Simulation summary

Ac2RuZn (space group No. 123) | r2SCAN | formation energy -0.1 eV/atom
delafossite SmCuO2 | DD-RSH-CAM (remark: 4f levels left out) | theoretical band gap 4.8 eV